DFT results

r²SCAN+U gives CuCr₂O₆ (space group P1̄, no. 2) a first-order pressure coefficient of the electronic gap of 22.5 meV/GPa, a computed band-gap deformation potential dE_g/d ln V of -1.00 eV, a computed volume deformation potential of the minimum direct band gap of 0.04 eV, a d(log moment)/d(log volume) of 0.13 and a B of 44.2 GPa. r²SCAN+rVV10 predicts that Sr2CaPt (space group Cmcm) has a mean Bader charge on strontium atoms of 1.05 e, a mean Bader charge on calcium atoms of 0.60 e and a mean Bader charge on platinum atoms of -2.69 e. HSE06 hybrid DFT predicts that Bi4B6O15 (space group C2/c) has a computed minimum direct band gap of 4.66 eV, a computed Eg (with SOC) of 4.02 eV and a computed direct gap Eg,dir with spin-orbit coupling included of 4.05 eV. r2SCAN meta-GGA predicts that Ba₂PbB₆O₁₂ (space group R3̄c, no. 167) has an energy separation ΔE to the next valence band of 0.00 eV. r2SCAN meta-GGA gives Rb₃AuSn₄ (space group Pmmn, no. 59) a convex hull distance ΔE_hull of 0.0 meV/atom, a crystal binding energy relative to isolated atoms of 2.73 eV per atom, a mass density of 4.85 g cm⁻³ and a SOC-corrected formation energy of -0.391 eV per atom. r²SCAN+rVV10 predicts that Cs₃Pb₂I₇ (space group I4/mmm, no. 139) has a computed band gap Eg of 2.0 eV. r²SCAN+rVV10 predicts that CaLa₂AlN (space group P4/mmm, no. 123) has a n(La 5d) per atom summed over filled states of 1.9, a DOS-weighted average of E − EF over occupied La 5d states of -1.73 eV, a n(La 4f) per atom summed over filled states of 0.2, a DOS-weighted average of E − EF over occupied La 4f states of -1.74 eV, a n(Al 3p) per atom summed over filled states of 2.6 and a DOS-weighted average of E − EF over occupied Al 3p states of -0.84 eV. r2SCAN meta-GGA predicts that Au₃Sb (space group Pmmn, no. 59) has a hyperbolic spectral bandwidth Δ(ħω) of 0.00 eV and an average interband ε₂ between 800 and 2500 nm of 61.